r²SCAN gives CoGe2 (cobalt digermanide) [I4/mcm, #140] a formation enthalpy of 0.05 eV atom⁻¹.
r2SCAN+SOC gives Ag2GaSn [P4/mmm] a cell volume per atom of 19.4 A^3/atom.